DFT results

| formula | case | theory | remark | result |
|---|---|---|---|---|
| H$_{2}$O$_{2}$* → 2 OH* on Cl-precovered Rh(111) (6.0 Cl/nm²) | 1.01 nm² cell | rev-vdW-DF2 | not checked against measurements; an adsorbed state may be short-lived | reaction energy (each species adsorbed separately) -2.13 eV |
| dissociation of adsorbed PtF$_{6}$ into adsorbed PtF$_{5}$ and F on Pt(111) | - | r2SCAN+rVV10//rev-vdW-DF2 | this method puts whole depositions too far uphill | reaction energy (each species adsorbed separately) -0.34 eV |
| H transfer to the surface (Si$_{3}$H$_{8}$* → SiH$_{3}$SiHSiH$_{3}$* + H*) on the Si-terminated Mo$_{3}$Si(110) slab with a preadsorbed F layer of 14.8 atoms nm⁻² | 1.35 nm² cell | optB88-vdW//rev-vdW-DF2 | not checked against measurements; the surface itself rearranges; the layer rearranges into a lower form than its reference; it may split as it lands; may include a further rebuilding of the surface | reaction energy (each species adsorbed separately) 0.35 eV |
| SiHI$_{2}$–H bond-breaking step SiH$_{2}$I$_{2}$* → SiHI$_{2}$* + H* on Si-terminated t-MoSi$_{2}$(112) with 1.8 C$_{6}$H$_{6}$ nm⁻² preadsorbed | 1.65 nm² cell | r2SCAN+rVV10//rev-vdW-DF2 | not checked against measurements; an adsorbed state may be short-lived | reaction energy (each species adsorbed separately) -0.94 eV |
| amorphous GeS$_{2}$ network | reaction S-S + CH3OH → S-OCH3 + H-S of one molecule with one S-S bond, at one 2.05 Å bond picked as typical, with the attacked S bonded to 1 S and 1 Ge, and the leaving S to 1 S and 1 Ge at an angle of 93° to the bond | r2SCAN on r2SCAN+rVV10 geometries | the same calculation in r2SCAN+rVV10 missed its lab check on reaction energies; a learned potential made the glass | reaction energy (from the free gas and the empty glass, negative if favourable) 1.11 eV |
| reaction Ir(C2H4)2(acac)* → Ir(CH3C(O)CHC(CH2)O)(C2H4)2* + H* on Ir(100) | acac: acetylacetonate | optB88-vdW//rev-vdW-DF2 | this method puts whole depositions too far uphill; a bond is so stretched that an adsorbate may be little more than its pieces | reaction energy (each species adsorbed separately) -0.81 eV |
| the reaction CoO(Me-amd)* → CoO* + Me-amd* on Co(0001) | Me-amd: N,N'-dimethylacetamidinate | rev-vdW-DF2 | this method puts whole depositions too far uphill | reaction energy (each species adsorbed separately) 0.45 eV |
| amorphous SnO2 | reaction Sn-O + NH3 → Sn-NH2 + H-O of one molecule with one Sn-O bond, at one 2.06 Å bond picked as typical, with the attacked Sn bonded to 5 O, and the leaving O to 3 Sn at angles of 119° and 131° to the bond | rev-vdW-DF2 on r2SCAN+rVV10 geometries | the same calculation in r2SCAN+rVV10 missed its lab check on reaction energies; a learned potential made the glass; other bonds change too; the search is unsure in glasses with a metal | reaction energy (from the free gas and the empty glass, negative if favourable) 2.12 eV |
| the reaction SiH2Cl2* → SiHCl2* + H* on Ni-terminated δ-Ni2Si(100) (axes b < a < c) precovered with 22.9 Ni per nm² | 1.05 nm² cell | optB88-vdW//rev-vdW-DF2 | not checked against measurements; an adsorbed state may be short-lived; it may split as it lands | reaction energy (each species adsorbed separately) -1.76 eV |
| Ge(100)-(2×1), with one I on each dimer atom | etch step (*Ge)2(*GeI)GeI + H(g) → Ge-H-Ge, with the radical bridging the two atoms whose bond has parted (H• breaking the Ge-Ge dimer bond), 1.28 nm² cell | RPBE//r2SCAN+rVV10 | not checked against measurements; other bonds change too; the product isn't quite the equation's | reaction energy (from the separated reactants to the product, at the best site found) -1.21 eV |
| breakdown of Al(CH₃)Cl₂ already adsorbed on Al/Ru-terminated RuAl(110) into AlCl₂* and CH₃* | - | rev-vdW-DF2 | this method puts whole depositions too far uphill | reaction energy (each species adsorbed separately) 0.05 eV |
| reaction Cu(P(CH3)3)(Cp)* + H* → Cu(P(CH3)3)* + CpH* on Al/Cu-terminated θ-CuAl2(101) | - | rev-vdW-DF2 | this method puts whole depositions too far uphill; a bond is so stretched that an adsorbate may be little more than its pieces | reaction energy (each species adsorbed separately) -0.58 eV |
| the reaction CH2NH2* → CHNH2* + H* on Ni/Si-terminated NiSi(010) (axes b < a < c) | - | r2SCAN+rVV10//rev-vdW-DF2 | not checked against measurements | reaction energy (each species adsorbed separately) 0.24 eV |
| the reaction SiH2OCH(CH3)2* → CH3CH(CH3)O* + SiH2* on Si/Ti-terminated Ti5Si3(0001) | - | RPBE//rev-vdW-DF2 | not checked against measurements; the program warned about an electronic state | reaction energy (each species adsorbed separately) -0.47 eV |
| N(CH$_{3}$)$_{2}$* → CH$_{3}$NCH$_{2}$* + H* on Co/Si-terminated CoSi$_{2}$(110) | - | rev-vdW-DF2 | not checked against measurements | reaction energy (each species adsorbed separately) 0.29 eV |
| reaction MeCpH* → (MeCp)* + H* on Al-terminated D023-ZrAl3(110) | MeCpH: 1-methylcyclopentadiene | optB88-vdW//rev-vdW-DF2 | not checked against measurements | reaction energy (each species adsorbed separately) -0.29 eV |
| amorphous Si4O5N2 | reaction Si-O + HBr → Si-Br + H-O of one molecule with one Si-O bond, at one 1.66 Å bond picked as typical, with the attacked Si bonded to 3 O and 1 N, and the leaving O to 2 Si at an angle of 93° to the bond | r2SCAN on r2SCAN+rVV10 geometries | the same calculation in r2SCAN+rVV10 missed its lab check on reaction energies; a learned potential made the glass; the attacked bond doesn't fully break | reaction energy (from the free gas and the empty glass, negative if favourable) 1.66 eV |
| OH-terminated amorphous Ta$_{2}$O$_{5}$ (4.7 OH/nm²) | reaction O-H* + O-Ti(OiPr)3* → (O)2Ti(OiPr)2* + iPrOH (later ligand exchange; following O-H* + Ti(OiPr)4 → O-Ti(OiPr)3* + iPrOH; the grafted Ti is bonded to two O and one OH of the surface), 1.27 nm² cell | RPBE//r2SCAN+rVV10 | not checked against measurements; one patch of a glass that a learned potential made; the initial surface has a lower form | reaction energy (to the separated products) 0.51 eV; reaction energy (to the separated products, at the best site found) -0.56 eV; reaction energy (to the adsorbed products, before desorption) -0.03 eV |
| CHOH* dissociation to CH* + OH* on Ni$_{2}$Al$_{3}$(10$\bar{1}$1)-Al | - | optB88-vdW//rev-vdW-DF2 | not checked against measurements | reaction energy (each species adsorbed separately) -2.81 eV |
| amorphous GeO$_{2}$ network | reaction Ge-O + HBr → Ge-Br + H-O of one molecule with one Ge-O bond, mean over 3 typical bonds | r2SCAN+rVV10 | this method missed its lab check on reaction energies; a learned potential made the glass; at some sites the attacked bond doesn't fully break | reaction energy (from the free gas and the empty glass, negative if favourable) 0.28 eV |
| elementary step Al(CH$_{3}$)$_{3}$* → Al(CH$_{3}$)$_{2}$* + CH$_{3}$* on IrAl(110) (Al/Ir termination) precovered with 2.9 CH$_{2}$CHCH$_{2}$ per nm² | 1.02 nm² cell | r2SCAN+rVV10//rev-vdW-DF2 | this method puts whole depositions too far uphill; a bond is so stretched that an adsorbate may be little more than its pieces; an adsorbed state may be short-lived; it may split as it lands | reaction energy (each species adsorbed separately) -0.54 eV |
| otherwise H-covered Ge(001)-2×1 | reaction B2H6(g) → BH3* + BH3(g) (dissociative adsorption; one BH3 stays on the B atom) at the two atoms of one dimer (bare Ge and bare B), 2.56 nm² cell | HSE06-D3(BJ)//r2SCAN+rVV10 | not checked against measurements | reaction energy (from the separated reactants to the separated products) 0.03 eV |
| reaction CN* → C* + N* on Sc/Si-terminated ScSi(010) (axes c < a < b) | - | r2SCAN+rVV10//rev-vdW-DF2 | not checked against measurements | reaction energy (each species adsorbed separately) 1.04 eV |
| elementary step N(CH$_{3}$)$_{3}$* → CH$_{3}$N(CH$_{2}$)CH$_{3}$* + H* on the Al/Cu-terminated η2-CuAl(001) surface, with cell axes ordered b < c < a | - | optB88-vdW//rev-vdW-DF2 | not checked against measurements | reaction energy (each species adsorbed separately) -0.16 eV |
| (10$\bar{1}$4) facet of CoCl$_{2}$ | ligand transfer Cl* + Al(CH3)3 → CH3* + AlCl(CH3)2, which hands CH3 to a top Co atom (originally bonded to 5 Cl), 1.49 nm² cell | RPBE//r2SCAN+rVV10 | not checked against measurements; its electronic state is in doubt | reaction energy (from the separated reactants to the adsorbed products, before desorption) 0.09 eV; desorption energy of the gaseous product 0.38 eV |
| otherwise clean GaN(10-10), with one Sc atom in the nearest like top site that isn't bonded to the site | reaction H* + H* → H2(g) (recombinative desorption) at two bonded surface atoms (Ga-H and N-H), 1.32 nm² cell | HSE06-D3(BJ)//r2SCAN+rVV10 | not checked against measurements | reaction energy (to the separated products) 2.06 eV; reaction energy (to the adsorbed products, before desorption) 1.77 eV; desorption energy of the gaseous product 0.29 eV |
| amorphous SiOCN with 11% H (modelled as Si40O40N18C10H14) | reaction Si-C + CH3OH → Si-OCH3 + H-C of one molecule with one Si-C bond, at one 1.84 Å bond picked as typical, with the attacked Si bonded to 1 O and 3 C, and the leaving C to 2 H and 2 Si at angles of 105°, 109° and 114° to the bond | PBE0-D3(BJ) on r2SCAN+rVV10 geometries | the same calculation in r2SCAN+rVV10 missed its lab check on reaction energies; the glass is a bond-switching model | reaction energy (from the free gas and the empty glass, negative if favourable) 0.68 eV |
| GaN(0001), with three F for every four top Ga atoms | ligand transfer F* + Hhfac → hfac* + HF, which hands hfac to a top Ga atom (originally bonded to 3 N and 3 F), 1.40 nm² cell | HSE06-D3(BJ)//r2SCAN+rVV10 | not checked against measurements; the polar slab has an unscreened field | reaction energy (from the separated reactants to the separated products, in the surface's lowest form found) -1.31 eV |
| GaF$_{3}$(01$\bar{1}$2) plus one GaF$_{3}$ unit | ligand transfer F* + Hhfac → hfac* + HF, which hands hfac to the added Ga atom (originally bonded to 6 F), 2.01 nm² cell | ωB97M-V//r2SCAN+rVV10 | not checked against measurements; a surface atom is also pulled from its site | reaction energy (from the most strongly bound state found to the separated products) 1.35 eV |
| amorphous TiSi$_{2}$O$_{6}$ network | reaction Ti-O + NH3 → Ti-NH2 + H-O of one molecule with one Ti-O bond, lowest found in a search over such bonds | r2SCAN on r2SCAN+rVV10 geometries | the same calculation in r2SCAN+rVV10 missed its lab check on reaction energies; a learned potential made the glass; the search is unsure in glasses with a metal | reaction energy (from the free gas and the empty glass, negative if favourable) -0.77 eV |
| the reaction Mo((CH3)3CN)2(N(CH3)2)2* → Mo((CH3)3CN)(N(CH3)2)2* + (CH3)3CN* on Si-terminated Mo5Si3(110) | - | optB88-vdW//rev-vdW-DF2 | this method puts whole depositions too far uphill | reaction energy (each species adsorbed separately) -1.48 eV |
| Pd(111) with a terrace F coverage of 3.8 nm⁻² | etch step *PdF + *F → PdF2(g) (the Pd is an adatom, and takes F from the terrace), 1.05 nm² cell | rev-vdW-DF2//r2SCAN+rVV10 | not checked against measurements; its electronic state is in doubt | reaction energy (to the adsorbed products, before desorption) -0.86 eV; reaction energy (to the adsorbed product in its lowest form found) -0.90 eV |